* Ni at the Σ3 (112)[1-10] symmetric tilt grain boundary in fcc Cu, substituting on the most compressed Cu site, one solute atom per 0.63 nm²: r²SCAN (remark: this method missed its lab check) segregation energy from a substitutional site in bulk Cu (negative if bound) 0.00 eV